r2SCAN predicts that VLiK2O4 [C2/m] has a per cent change in a-axis length for a unit-cell volume change of 1 per cent of 0.54, a Δb/b (%) per 1% ΔV/V of 0.17 and a relative change in cell parameter c (%) for a relative volume change of 1% of 0.28.
HSE06 with spin–orbit coupling gives As2Se2S [R-3m] an intrinsic carrier density at 600 K of 1.1e+16 cm^-3 and an intrinsic carrier density at 900 K of 4e+17 cm^-3.
r²SCAN and HSE06 predicts that RbO3 [P21/c] has a high-frequency dielectric constant of 2.33, a vibrational part of the static dielectric constant of 2.94, a real part of the refractive index of 1.53, a birefringence magnitude of 0.242, a reflectance R (hν < E_g) of 0.043 and an electronic contribution to the polarizability of 5.19 Å³ per formula unit.
r2SCAN gives Ti3La2O9 [C2/m] (remark: has imaginary modes) a wavenumber of the most imaginary phonon mode of -122 cm^-1, an ω_max of 893 cm^-1 and a highest LO phonon frequency at Γ of 890 cm^-1.
r²SCAN with spin–orbit coupling gives free carriers (electrons) in WCaO4 [I4_1/a] an absolute Seebeck coefficient S(T = 900 K) at doping level N = 1e+18 cm⁻³ of -822 μV K⁻¹, an absolute Seebeck coefficient S(T = 900 K) at doping level N = 1e+19 cm⁻³ of -624 μV K⁻¹, an absolute Seebeck coefficient S(T = 900 K) at doping level N = 1e+20 cm⁻³ of -426 μV K⁻¹ and an absolute Seebeck coefficient S(T = 900 K) at doping level N = 1e+21 cm⁻³ of -231 μV K⁻¹.
r²SCAN with spin–orbit coupling gives hole transport in BiAgBaSe3 [P2_1/m] (remark: The undoped crystal's own electrons and holes change the coefficient by 10 μV/K or more up to 10¹⁸ per cm³ at 600 K and up to 10¹⁹ at 900 K, and the second set's often at heavier doping and lower temperature too. Those values, of which some even have their sign reversed, hang on the gap, and on giving electrons and holes the same relaxation time. r2SCAN usually makes a gap too narrow. HSE06 gives these bands a gap of 1.00 eV) an absolute Seebeck coefficient S(T = 900 K) at doping level N = 1e+18 cm⁻³ of -199 μV K⁻¹, an absolute Seebeck coefficient S(T = 900 K) at doping level N = 1e+19 cm⁻³ of 206 μV K⁻¹, an absolute Seebeck coefficient S(T = 900 K) at doping level N = 1e+20 cm⁻³ of 279 μV K⁻¹ and an absolute Seebeck coefficient S(T = 900 K) at doping level N = 1e+21 cm⁻³ of 88 μV K⁻¹.
r2SCAN predicts that MoZnCa2O6 [R3] has a u_rms of O along c at 298 K of 0.100 Å and an rms thermal displacement of O atoms normal to the c axis at 298 K of 0.090 Å.
r2SCAN predicts that Al2MnSeS3 [P1] (at 600 K) has a median mean free path of heat carriers of 52 nm, a median group velocity of heat-carrying phonons of 2.9 km s⁻¹ and a median lifetime of heat-carrying phonons of 17 ps.
r²SCAN with spin–orbit coupling gives free carriers (electrons) in CuPS3 [P4_2/mnm] (remark: The undoped crystal's own electrons and holes change the coefficient by 10 μV/K or more up to 10¹⁸ per cm³ at 900 K, and the second set's often at heavier doping and lower temperature too. Those values hang on the gap, and on giving electrons and holes the same relaxation time. r2SCAN usually makes a gap too narrow. HSE06 gives these bands a gap of 2.23 eV) an absolute Seebeck coefficient S(T = 600 K) at doping level N = 1e+18 cm⁻³ of -745 μV K⁻¹, an absolute Seebeck coefficient S(T = 600 K) at doping level N = 1e+19 cm⁻³ of -546 μV K⁻¹, an absolute Seebeck coefficient S(T = 600 K) at doping level N = 1e+20 cm⁻³ of -348 μV K⁻¹ and an absolute Seebeck coefficient S(T = 600 K) at doping level N = 1e+21 cm⁻³ of -154 μV K⁻¹.
r²SCAN with spin–orbit coupling gives free carriers (electrons) in Ga2Te3 [Cc] (remark: The undoped crystal's own electrons and holes change the coefficient by 10 μV/K or more up to 10¹⁸ per cm³ at 900 K, and the second set's often at heavier doping and lower temperature too. Those values hang on the gap, and on giving electrons and holes the same relaxation time. r2SCAN usually makes a gap too narrow. HSE06 gives these bands a gap of 1.15 eV) a maximum S²σ/τ at 300 K of 13 ×10¹⁰ W/(m K² s), a maximum S²σ/τ at 600 K of 42 ×10¹⁰ W/(m K² s) and a maximum S²σ/τ at 900 K of 73 ×10¹⁰ W/(m K² s).
r²SCAN with spin–orbit coupling predicts that PdTeI2 [P-1] (remark: The undoped crystal's own electrons and holes change the coefficient by 10 μV/K or more up to 10¹⁸ per cm³ at 300 K, up to 10²⁰ at 600 K and up to 10²⁰ at 900 K, and the second set's often at heavier doping and lower temperature too. Those values, of which some even have their sign reversed, hang on the gap, and on giving electrons and holes the same relaxation time. r2SCAN usually makes a gap too narrow. HSE06 gives these bands a gap of 0.49 eV) has an undoped electrical conductivity normalised by relaxation time τ (third principal axis, 300 K) of 0.037 ×10¹⁸ per Ω m s, an undoped electrical conductivity normalised by relaxation time τ (third principal axis, 600 K) of 0.53 ×10¹⁸ per Ω m s and an undoped electrical conductivity normalised by relaxation time τ (third principal axis, 900 K) of 1.7 ×10¹⁸ per Ω m s.
HSE06 with spin–orbit coupling gives WCu2Se4 [P-42m] a σ/τ (undoped, 900 K) of 0.00058 ×10¹⁸ per Ω m s.